Computed values

Cu$_4$Ge$_2$S$_3$Se$_3$ in Pmm2, 56% unlike-species pairs, Pmm2 ordering by HSE06 (remark: doubtful: it includes the strain energy of another functional's geometry) → ΔH$_f$ -0.37 eV atom⁻¹
Nb$_4$Ta$_5$ in Fmmm by PBEsol → ΔH$_f$ 0.00 eV atom⁻¹
Co$_3$GaMn$_5$Nb$_3$ in P3m1 by vdW-DF-cx (remark: doubtful: it includes the strain energy of another functional's geometry) → ΔH$_f$ -0.22 eV atom⁻¹
AuCu$_2$GaSc$_4$ in R-3m by SOGGA → ΔH$_f$ -0.50 eV atom⁻¹
Cu$_2$HgPbSeTe$_3$ in Cm by N12 → ΔH$_f$ -0.09 eV atom⁻¹
GaInNa$_2$Te$_4$ in I-42m by LDA (remark: doubtful: it includes the strain energy of another functional's geometry) → ΔH$_f$ -0.48 eV atom⁻¹
IrPdSi$_2$ in P4mm by RPA@r2SCAN → ΔH$_f$ -0.47 eV atom⁻¹
AgCu2Sn4 in R-3m by rev-vdW-DF2 (remark: doubtful: it includes the strain energy of another functional's geometry) → ΔH$_f$ -0.01 eV atom⁻¹
B$_4$CoNi$_2$Pt in Pm by PBEsol → ΔH$_f$ -0.24 eV atom⁻¹
FeLa$_2$NiO$_6$ in R-3 by r2SCAN (remark: doubtful: the run may have ended in a false, metastable or unconverged electronic or spin state) → ΔH$_f$ -2.65 eV atom⁻¹
GdNiSn4Ge2 in R-3m by PBEsol → ΔH$_f$ -0.25 eV atom⁻¹
NaO$_4$S in P-1 by PBEsol+D3 (remark: doubtful: it includes the strain energy of another functional's geometry) → ΔH$_f$ -1.52 eV atom⁻¹
TiFe2In in P4/mmm by RPA@PBEsol (remark: doubtful: it includes the strain energy of another functional's geometry) → ΔH$_f$ -0.01 eV atom⁻¹
Hg4SnSe2Te3 in R-3m by PBEsol → ΔH$_f$ -0.16 eV atom⁻¹
Ba$_2$Pd$_3$SiZn$_4$ in C222 by PET-OMat-S (machine-learned potential) → ΔH$_f$ -0.41 eV atom⁻¹
C$_8$H$_6$N$_2$O$_2$Se$_4$ in P-1 by r2SCAN+D3(BJ) → ΔH$_f$ -0.10 eV atom⁻¹